Calculated properties

r2SCAN predicts that AuSe2 (#28) has a PDOS(EF) of gold 5d orbitals per eV per atom of Au of 0.027 and a PDOS(EF) of selenium 4p orbitals per eV per atom of Se of 0.043. r2SCAN predicts that CuZn2Al (#59) has a hyperbolic bandwidth of 0.18 eV and a ⟨ε2^inter⟩ (800–2500 nm) of 28.